Simulation summary

formula; space group; functional; E_form [eV per atom]
ThBeSi; P6_3/mmc, No. 194; r2SCAN; -0.69
Ag3Ir5S9; C2/m, No. 12; HSE06; -0.46